Computed values

transition-state theory on rev-vdW-DF2//r2SCAN+rVV10 predicts that H2O adsorbed on a full inhibitor layer of ethanol (bound by EtOH + OH* → C2H5O* + H2O; 3.4 per nm²) on non-crystalline SiO₂ with 4.1 surface OH groups per square nanometer (cell footprint 1.45 nm², gas pressure set to 10 Pa) (remark: r2SCAN+rVV10 missed its lab check on layers' densities and losses; one patch of a glass that a learned potential made; the slab has a lower form) has a log10 of the equilibrium fractional coverage by the intact molecule at 250 °C, ignoring reactions of -7.5.